DFT results

At the HSE06 on r²SCAN geometries level, an H atom (of a hydroxyl; nearest O at 0.970 and 2.62 Å; its O has In at 2.18 Å (which has 5 O), In at 2.20 Å (6 O)) at interstitial H (charge +1; as a hydroxyl; nearest metals In at 2.6 Å, In at 2.6 Å, Ga at 2.8 Å, Zn at 3.4 Å and In at 3.5 Å) in low-density amorphous InGaZnO₄ (4.75 g/cm³) (remark: such values missed their lab check, which had only other elements; a learned potential made the glass) shows a nuclear quadrupole coupling constant C_Q of ²H of 0.294 MHz and an asymmetry parameter η of the electric field gradient tensor of 0.03.